Computed values

PBE gives a neutral Mo interstitial in α-MoCl3 (space group C2/m) (32-atom cell) a calculated widest gap near the Fermi level of 0.323 eV and a calculated gap between filled and empty levels of 0.078 eV. HSE06@PBE predicts that a neutral Ge_Si center in monoclinic GeSiN2O (space group Cc, no. 9) (30-atom cell) has a calculated widest gap near the Fermi level of 5.427 eV and a calculated gap between filled and empty levels of 5.427 eV. HSE06@PBE predicts that tetragonal ordered Ge0.25Si0.75O2 (space group P-4, no. 81) has a calculated widest gap near the Fermi level of 7.108 eV and a calculated gap between filled and empty levels of 7.108 eV. HSE06 gives a Ru_Mn center (site 1 of 2) in triclinic MgMn4O6 (space group P-1, no. 2) (1 in 12) a calculated widest gap near the Fermi level of 1.447 eV, a calculated gap between filled and empty levels of 1.447 eV, a net spin moment of the cell of 1 μB and a largest spin moment on one atom of 3.960 μB.